Calculated properties

We ran DFT (r2SCAN) on TiMo5P2 (I222) and found that its v_F (rms) is 2.29 10⁵ m/s.
We ran DFT (r2SCAN) on tetragonal molybdenum manganese boride (Mo2MnB2) (P4/mbm, #127) and found that its v_F (rms) is 3.63 10⁵ m/s.
When hexagonal manganese palladium arsenide (MnPdAs) (P-62m, #189) is calculated with DFT (r2SCAN), the v_F (rms) is 5.00 10⁵ m/s and the ω_p²(majority spin) − ω_p²(minority spin) is 8.7 eV².
We ran DFT (r2SCAN) on orthorhombic lanthanum platinum silicide (La4Pt3Si) (Pmn2_1, #31) and found that its v_F (rms) is 2.10 10⁵ m/s.